[DFT (PBE)] Al2GaInSc4O12 (No. 146): enthalpy of mixing ΔH_mix from the R3 end members Sc2InAlO6 and Sc2GaAlO6 = -6.832 meV/atom